| crystal | symmetry | theory | result |
|---|---|---|---|
| In5As2PSO2 | Pmm2, orthorhombic | r²SCAN | mean P–neighbor distance (4 nearest neighbors) 2.540 Å |
| B5N3P2 | Cm, monoclinic | r²SCAN | mean P–neighbor distance (4 nearest neighbors) 1.930 Å |
| Cu2SbPS8 | C2, monoclinic | r2SCAN+D3(BJ) | mean P–neighbor distance (4 nearest neighbors) 2.036 Å; mean Sb–neighbor distance (4 nearest neighbors) 2.351 Å |
| InAl7N5AsP2 | Pm, monoclinic | r²SCAN | mean P–neighbor distance (4 nearest neighbors) 2.277 Å; mean As–neighbor distance (4 nearest neighbors) 2.356 Å |
| In2Ga2AsP3 | C2, monoclinic | HSE06 | mean P–neighbor distance (4 nearest neighbors) 2.467 Å; mean As–neighbor distance (4 nearest neighbors) 2.535 Å |
| Ga3AlP3N | Pm, monoclinic | HSE06 | mean P–neighbor distance (4 nearest neighbors) 2.338 Å; mean N–neighbor distance (4 nearest neighbors) 2.037 Å |
| Zn2Sn2Sb3P | C2, monoclinic | r²SCAN | mean P–neighbor distance (4 nearest neighbors) 2.474 Å; mean Sb–neighbor distance (4 nearest neighbors) 2.736 Å |
| Al5N2Sb2P | Cm, monoclinic | r²SCAN | mean P–neighbor distance (4 nearest neighbors) 2.376 Å; mean Sb–neighbor distance (4 nearest neighbors) 2.628 Å |